GeSiCSn (space group P3m1) was studied in DFT-PBEsol, where its density of states within about 0.2 eV of the Fermi level equals 0.209 states/eV per atom.

Within DFT (LDA), SnSi3Ge4 (space group P3m1) is found to have a density of states within about 0.2 eV of the Fermi level of 0.106 states/eV per atom.

TiNbCN (space group R3m, rhombohedral) (constrained to the ZrNbCN lattice) was studied in revTPSS, where its density of states within about 0.2 eV of the Fermi level equals 0.393 states/eV per atom and its mean Fermi velocity equals 5.594 10⁵ m/s.

Within DFT-PBE, Mo2S3Se (space group P3m1, trigonal) is found to have a density of states within about 0.2 eV of the Fermi level of 0.397 states/eV per atom.